Simulation summary

| Compound | System | Functional | Remark | Isotropic hyperfine coupling constant of ¹⁷⁷Hf [MHz] | ¹⁷⁷Hf anisotropic hyperfine parameter b (A∥ = a + 2b) [MHz] |
|---|---|---|---|---|---|
| baddeleyite-type hafnium(IV) oxide | complex of a Si substitutional on Hf and a Nb substitutional on Hf (Si_{Hf}–Nb_{Hf}), charge -1, spin 1, about C1 symmetry, nucleus: Hf with 7 O at 2.04 to 2.27 Å, 3.3 Å from the atom with the most spin | r²SCAN on HSE06 geometries | hardly checked against measurements for such a metal; the isotropic part lacks core polarization | 3.48 | -0.15 |